SCAN run on NiSbTe4 (space group P2/m), +1.6% biaxial strain in the (010) plane, other dimensions held finished: DOS near E_F (about ±0.2 eV) = 0.569 states/eV per atom